gaseous SnCl2(py), py: pyridine
functional: PBE0-D3(BJ)
dipole moment μ: 7.66 D
E_HOMO: -6.91 eV
theoretical E_gap (HOMO-LUMO): 4.74 eV
vibrational zero-point energy: 244.3 kJ/mol
standard molar entropy at 298 K: 430 J/(mol K)
harmonic frequency of the strongest IR band: 306 cm-1

gaseous ZnCp2, name: bis(cyclopentadienyl)zinc
functional: ωB97M-V without VV10//ωB97X-D3(BJ)
molecular dipole moment: 1.68 D

gaseous BiEt3
functional: PBE0-D3(BJ)
dipole moment μ: 0.21 D
E_HOMO: -6.27 eV
theoretical E_gap (HOMO-LUMO): 6.09 eV
vibrational zero-point energy: 510.7 kJ/mol
standard molar entropy at 298 K: 449 J/(mol K)
harmonic frequency of the strongest IR band: 3029 cm-1

free pair of neutral oxygen and germanium atoms, lowest electronic state found, positive if the Ge end is positive
functional: scalar-relativistic r2SCAN
dipole at 1 Å internuclear separation: -0.04 D
dipole at 1.1 Å internuclear separation: 0.63 D
dipole at 1.2 Å internuclear separation: 1.20 D
dipole at 1.3 Å internuclear separation: 1.72 D
dipole at 1.4 Å internuclear separation: 2.21 D

gaseous Hf(N(CH3)2)3(OSiH3)
functional: ωB97X-D3(BJ)
molecular dipole moment: 1.68 D

free pair of neutral strontium and bismuth atoms, lowest electronic state found, positive if the Bi end is positive
functional: scalar-relativistic r2SCAN
dipole at 0.35 Å internuclear separation: -3.29 D
dipole at 0.4 Å internuclear separation: -2.61 D
dipole at 0.45 Å internuclear separation: -0.52 D
dipole at 0.5 Å internuclear separation: -1.76 D
dipole at 0.6 Å internuclear separation: -4.01 D
dipole at 0.7 Å internuclear separation: -4.68 D

gaseous SiMe2Cl2, name: dichlorodimethylsilane
functional: ωB97M-V without VV10//ωB97X-D3(BJ)
molecular dipole moment: 2.34 D

gaseous SbH2(OtBu)
functional: PBE0-D3(BJ)
dipole moment μ: 0.91 D
E_HOMO: -7.36 eV
theoretical E_gap (HOMO-LUMO): 6.46 eV
vibrational zero-point energy: 365.1 kJ/mol
standard molar entropy at 298 K: 392 J/(mol K)
harmonic frequency of the strongest IR band: 1913 cm-1

gaseous As(vinyl)3, name: trivinylarsine
functional: ωB97M-V without VV10//ωB97X-D3(BJ)
molecular dipole moment: 0.77 D

gaseous As(SiH3)2, name: bis(silyl)arsenic
functional: ωB97M-V without VV10//ωB97X-D3(BJ)
molecular dipole moment: 0.15 D

gaseous Zn(vinyl)Cl
functional: PBE0-D3(BJ)
dipole moment μ: 2.46 D
E_HOMO: -8.18 eV
theoretical E_gap (HOMO-LUMO): 7.16 eV
vibrational zero-point energy: 112.7 kJ/mol
standard molar entropy at 298 K: 320 J/(mol K)
harmonic frequency of the strongest IR band: 595 cm-1

gaseous InMe2(OH)
functional: PBE0-D3(BJ)
dipole moment μ: 2.46 D
E_HOMO: -7.47 eV
theoretical E_gap (HOMO-LUMO): 6.70 eV
vibrational zero-point energy: 220.1 kJ/mol
standard molar entropy at 298 K: 373 J/(mol K)
harmonic frequency of the strongest IR band: 568 cm-1

free pair of neutral calcium and yttrium atoms, lowest electronic state found, positive if the Y end is positive
functional: scalar-relativistic r2SCAN
dipole at 2 Å internuclear separation: -0.57 D
dipole at 2.2 Å internuclear separation: -3.41 D
dipole at 2.4 Å internuclear separation: -2.45 D
dipole at 2.6 Å internuclear separation: 1.59 D
dipole at 2.8 Å internuclear separation: 0.93 D

gaseous BiMe2Br
functional: PBE0-D3(BJ)
dipole moment μ: 3.48 D
E_HOMO: -7.05 eV
theoretical E_gap (HOMO-LUMO): 5.49 eV
vibrational zero-point energy: 189.9 kJ/mol
standard molar entropy at 298 K: 383 J/(mol K)
harmonic frequency of the strongest IR band: 484 cm-1

gaseous Ru(CO), name: carbonylruthenium
functional: ωB97M-V without VV10//ωB97X-D3(BJ)
molecular dipole moment: 3.98 D

free pair of neutral krypton and thallium atoms, lowest electronic state found, positive if the Tl end is positive
functional: scalar-relativistic r2SCAN
dipole at 0.8 Å internuclear separation: -4.35 D
dipole at 0.9 Å internuclear separation: -3.79 D
dipole at 1 Å internuclear separation: -3.66 D
dipole at 1.1 Å internuclear separation: -3.75 D
dipole at 1.2 Å internuclear separation: -3.96 D
dipole at 1.3 Å internuclear separation: -4.23 D

gaseous GaH2(NEt2)
functional: PBE0-D3(BJ)
dipole moment μ: 0.86 D
E_HOMO: -6.33 eV
theoretical E_gap (HOMO-LUMO): 5.45 eV
vibrational zero-point energy: 401.1 kJ/mol
standard molar entropy at 298 K: 388 J/(mol K)
harmonic frequency of the strongest IR band: 2004 cm-1

gaseous SiH3SiH2
functional: ωB97X-D3(BJ)
molecular dipole moment: 0.06 D

free pair of neutral copper and cesium atoms, lowest electronic state found, positive if the Cs end is positive
functional: scalar-relativistic r2SCAN
dipole at 0.3 Å internuclear separation: -1.50 D
dipole at 0.35 Å internuclear separation: -0.85 D
dipole at 0.45 Å internuclear separation: -0.18 D
dipole at 0.5 Å internuclear separation: -0.36 D
dipole at 0.6 Å internuclear separation: -2.57 D
dipole at 0.7 Å internuclear separation: 1.47 D

gaseous BCl2Br, name: bromodichloroborane
functional: ωB97M-V without VV10//ωB97X-D3(BJ)
molecular dipole moment: 0.02 D
mean static electronic polarisability: 9.39 Å3

an isolated pair of neutral H and Si atoms, lowest electronic state found, positive if the Si end is positive
functional: scalar-relativistic r2SCAN
dipole at 0.6 Å internuclear separation: -1.31 D
dipole at 0.7 Å internuclear separation: -1.38 D
dipole at 0.8 Å internuclear separation: -1.37 D
dipole at 0.9 Å internuclear separation: -1.30 D
dipole at 1 Å internuclear separation: -1.18 D
dipole at 1.1 Å internuclear separation: -1.04 D

gaseous Cu(C8H15N2)2 (C8H15N2 has SMILES CC[N-]C(C)=CC(C)=NC), from the crystal with space group P-1, 4 formula units per primitive cell
functional: rev-vdW-DF2
molecular dipole moment: 0.14 D
⟨Cu–N⟩: 1.956 angstrom

free pair of neutral boron and sulfur atoms, lowest electronic state found, positive if the S end is positive
functional: scalar-relativistic r2SCAN
dipole at 0.7 Å internuclear separation: -1.26 D
dipole at 0.8 Å internuclear separation: 1.70 D
dipole at 0.9 Å internuclear separation: 1.23 D
dipole at 1 Å internuclear separation: 0.88 D
dipole at 1.1 Å internuclear separation: 0.62 D
dipole at 1.2 Å internuclear separation: 0.36 D

gaseous CoH(CH3O)(CO)2(NO)
functional: ωB97X-D3(BJ)
remark: spin-contaminated; a species has a lower, rearranged form
molecular dipole moment: 1.87 D